Relaxed structures from a DFT study of the aqueous equilibrium [WO4]²⁻ + C6H6O3 ⇌ [WO3(C6H5O3)(OH)]²⁻; ligand, in any protonation state: maltolate

They can include metastable forms and fragments. Learned potentials proposed many of the starting structures.

A dissolved species (6 C, 6 H, 7 O and 1 W atoms, charge -2, singlet), relaxed in B3LYP-D4 in a continuum of water:
20
pbc="F F F"
W -0.584 -2.217 -1.764
C 1.948 0.29 2.008
C 0.904 0.787 1.074
O 0.606 2.104 1.244
C -0.31 2.726 0.501
C -1.008 2.084 -0.476
C -0.753 0.701 -0.716
O -1.348 0.004 -1.597
C 0.254 0.048 0.105
O 0.481 -1.228 -0.122
H 2.132 -0.777 1.836
H 1.632 0.435 3.055
H 2.892 0.842 1.866
H -0.423 3.777 0.769
H -1.752 2.623 -1.063
O -1.959 -2.333 -0.198
O -1.928 -2.558 -2.884
O 0.623 -1.451 -2.857
O 0.17 -3.792 -1.429
H -1.576 -2.067 0.65

A dissolved species (6 C, 8 H, 8 O and 1 W atoms, charge -2, singlet), relaxed in B3LYP-D4 in a continuum of water:
23
pbc="F F F"
W 0.256 -0.582 2.46
C -0.801 -1.664 -1.672
C -0.544 -0.203 -1.547
O -1.173 0.534 -2.505
C -1.062 1.864 -2.542
C -0.316 2.549 -1.639
C 0.38 1.853 -0.589
O 1.075 2.452 0.28
C 0.242 0.394 -0.58
O 0.871 -0.313 0.34
H -0.823 -1.959 -2.733
H -0.022 -2.234 -1.151
H -1.774 -1.932 -1.226
H -1.625 2.308 -3.363
H -0.251 3.637 -1.704
O -1.302 0.118 1.991
O 2.047 -1.596 2.344
O 1.263 1.106 2.653
O 0.13 -0.819 4.199
O -0.467 -2.374 1.852
H 1.296 1.604 1.799
H 2.38 -1.685 1.44
H 0.218 -3.056 1.894

A dissolved species (6 C, 6 H, 7 O and 1 W atoms, charge -2, singlet), relaxed in B3LYP-D4 in a continuum of water:
20
pbc="F F F"
W 2.402 -0.809 -0.772
C 0.048 2.112 0.984
C -0.835 1.031 0.468
O -2.028 0.971 1.124
C -2.947 0.053 0.805
C -2.752 -0.854 -0.183
C -1.522 -0.861 -0.94
O -1.293 -1.678 -1.865
C -0.539 0.161 -0.557
O 0.611 0.217 -1.217
H -0.48 3.08 0.961
H 0.332 1.912 2.03
H 0.959 2.184 0.381
H -3.843 0.13 1.422
H -3.53 -1.585 -0.408
O 2.392 -1.399 -2.46
O 1.494 -1.607 0.55
O 3.186 0.758 -0.425
O 4.046 -1.898 -0.416
H 4.298 -1.921 0.52

A dissolved species with 12 outer waters (6 C, 30 H, 19 O and 1 W atoms, charge -2, singlet), relaxed in B3LYP-D4 in a continuum of water:
56
pbc="F F F"
W -1.444 -0.791 -0.124
C 2.864 0.492 2.412
C 1.653 1.304 2.13
O 1.737 2.591 2.547
C 0.742 3.462 2.374
C -0.427 3.118 1.763
C -0.584 1.784 1.296
O -1.621 1.345 0.693
C 0.505 0.86 1.508
O 0.332 -0.378 1.081
H 2.828 -0.446 1.844
H 2.928 0.247 3.486
H 3.771 1.052 2.138
H 0.979 4.45 2.768
H -1.218 3.856 1.635
O -2.183 -1.133 1.786
O -3.109 -0.685 -0.718
O -0.534 0.056 -1.465
O -0.949 -2.47 -0.377
H -1.509 -1.417 2.429
O 2.044 -0.533 -1.911
H 2.505 0.282 -1.613
H 1.084 -0.334 -1.729
O -3.777 0.661 3.01
H -3.187 0.004 2.551
H -4.464 0.12 3.427
O 1.699 -1.165 -4.554
H 2.171 -0.539 -5.124
H 1.932 -0.895 -3.63
O 3.202 -3.373 1.647
H 4.002 -3.823 1.341
H 2.671 -3.223 0.824
O 0.261 2.543 -1.936
H 0.357 2.59 -2.899
H -0.058 1.61 -1.757
O 0.276 -2.123 3.157
H 0.64 -1.662 3.927
H 0.462 -1.522 2.397
O 1.758 -2.982 -0.646
H 0.788 -2.877 -0.502
H 2.013 -2.127 -1.06
O -4.147 -2.994 1.69
H -3.417 -2.32 1.721
H -4.438 -2.985 0.766
O -3.336 -1.684 -3.355
H -2.511 -1.31 -3.733
H -3.321 -1.367 -2.426
O 2.829 2.013 -1.01
H 3.469 2.503 -1.548
H 1.944 2.318 -1.325
O -0.976 -0.332 -4.102
H -0.103 -0.674 -4.392
H -0.842 -0.161 -3.135
O -2.413 3.261 -1.21
H -1.51 3.192 -1.583
H -2.37 2.609 -0.48

A dissolved species with 12 outer waters (6 C, 30 H, 19 O and 1 W atoms, charge -2, singlet), relaxed in B3LYP-D4 in a continuum of water:
56
pbc="F F F"
W -0.777 -0.389 -0.384
C 1.589 1.526 3.765
C 0.733 2.209 2.761
O 0.648 3.554 2.926
C -0.08 4.325 2.117
C -0.78 3.819 1.065
C -0.733 2.416 0.823
O -1.323 1.825 -0.138
C 0.043 1.603 1.735
O 0.038 0.298 1.515
H 1.918 0.553 3.379
H 1.033 1.353 4.703
H 2.468 2.143 4.001
H -0.036 5.378 2.395
H -1.359 4.48 0.419
O -2.424 -0.51 0.837
O -1.84 -0.446 -1.82
O 0.73 0.322 -1.094
O -0.265 -2.074 -0.132
H -2.272 -0.241 1.754
O 0.8 2.662 -2.483
H 0.074 2.379 -3.078
H 0.839 1.893 -1.86
O -1.706 -4.367 0.01
H -1.337 -4.863 0.755
H -1.146 -3.552 -0.051
O -3.921 -2.747 0.615
H -3.227 -3.424 0.459
H -3.396 -1.915 0.762
O -4.247 -1.813 -2.03
H -3.412 -1.293 -2.026
H -4.253 -2.214 -1.133
O 2.853 1.846 -4.128
H 2.708 2.233 -5.004
H 2.152 2.246 -3.553
O 3.433 -1.478 1.985
H 2.614 -2.039 2.009
H 3.493 -1.094 2.873
O -1.023 1.065 -4.012
H -0.217 0.531 -4.154
H -1.434 0.612 -3.24
O 1.448 -0.553 -3.604
H 2.019 0.178 -3.924
H 1.226 -0.29 -2.677
O -0.431 -1.35 3.626
H 0.013 -0.965 4.396
H -0.279 -0.697 2.897
O 1.158 -3.005 2.02
H 0.634 -2.554 2.719
H 0.698 -2.721 1.194
O 3.148 0.636 0.137
H 3.215 -0.101 0.782
H 2.265 0.519 -0.289
O -0.813 -2.322 -3.711
H 0.014 -1.825 -3.865
H -1.27 -1.766 -3.046
